Simulation summary

At the r2SCAN meta-GGA level, a sheet of vanadyl molybdate (uniaxially strained in-plane by -1%, normal to a shortest lattice vector) shows an ionization potential (IP) of 6.3 eV.
At the r2SCAN meta-GGA level, a sheet of Ga₅InTe₆ (ε_biax = +1.2% in plane) shows an ionization potential (IP) of 5.3 eV.
At the DFT (PBEsol) level, a sheet of GST124 (remark: doubtful) shows an ionization potential (IP) of 5.0 eV.
According to r2SCAN+D4, a sheet of HAlO₂ (+2.4% in-plane uniaxial strain perpendicular to the shortest lattice vector, other dimensions fixed) has an ionization potential (IP) of 6.1 eV.
At the DFT-LDA level, a sheet of Al₄N₃Cl₃ (in the Ga₄N₃Cl₃ lattice) (remark: doubtful) shows an ionization potential (IP) of 6.7 eV.
According to HSE06@PBE, a sheet of ordered SnS₀.₇₅Se₀.₂₅ (ε_biax = +1.5% in plane) (remark: doubtful) has an ionization potential (IP) of 4.5 eV.
According to DFT (PBEsol), a sheet of Bi₂SbAsSe₃Te₃ (ε_biax = +1% in plane) (remark: doubtful) has an ionization potential (IP) of 5.5 eV.
At the HSE06@PBE level, a sheet of germanium selenide (ε_biax = +1% in plane) shows an ionization potential (IP) of 4.6 eV.
At the r2SCAN meta-GGA level, a sheet of In4TeSeS2 (-1% uniaxial strain in its plane, at right angles to a shortest lattice vector) (remark: doubtful) shows an ionization potential (IP) of 6.2 eV.
According to DFT-LDA, a sheet of ordered GeSe₀.₅Te₀.₅ (uniaxially strained in-plane by -2%, normal to a shortest lattice vector) has an ionization potential (IP) of 4.5 eV.
At the DFT (PBEsol) level, a sheet of InYTe₂Cl₂ (remark: doubtful) shows an ionization potential (IP) of 5.8 eV.
According to optB88-vdW, a sheet of ZrSSe (ε_biax = -1.5% in plane) (remark: doubtful) has an ionization potential (IP) of 6.0 eV.